First-principles data

crystal & system & functional & remark & result \\
\hline
H adatom on Rh(211) precovered with 15.0 H atoms per nm² & surface cell area 1.07 nm² & optB88-vdW//rev-vdW-DF2 & the same calculation in rev-vdW-DF2 missed its lab check on clean surfaces & formation energy (against H2(g)) -0.29 eV; change in adsorption energy from the clean surface (positive if weaker) 0.23 eV \\
Mo(NH3)(PF3)2 adsorbed on Mo/N-terminated β-Mo2N(001) & - & r2SCAN+rVV10//rev-vdW-DF2 & the same calculation in rev-vdW-DF2 missed its lab check; some starts fell apart, so it may be short-lived & formation energy (against Mo(s), HF(g), PH3(g), NH3(g) and H2(g)) -6.33 eV \\
NiCp adsorbed on Al/Ni-terminated NiAl(110) precovered with 1.8 Ni(Cp) per nm² & 1.64 nm² cell & optB88-vdW//rev-vdW-DF2 & the same calculation in rev-vdW-DF2 missed its lab check on clean surfaces & formation energy (against Ni(s), CH4(g) and H2(g)) 4.97 eV \\
adsorbed CHCHC on ε-TaN(10$\bar{1}$1) (N termination) & - & rev-vdW-DF2 & this method missed its lab check & formation energy (against CH4(g) and H2(g)) 2.73 eV \\